Simulation summary

LaPdO3 (Pnma), (001) surface, ending in 2 O over O | DFT (r2SCAN) | surface energy: 0.90 J/m²
chalcopyrite AgGaS$_2$ (No. 122), Co$_{Ga}$ defect | r2SCAN with HSE06 band edges | zero phonon line (electron capture at charge 0): 1.36 eV | relaxation energy (electron capture at charge 0): 0.16 eV | emission peak if radiative (electron capture at charge 0): 1.20 eV | emission width at 300 K (electron capture at charge 0): 0.21 eV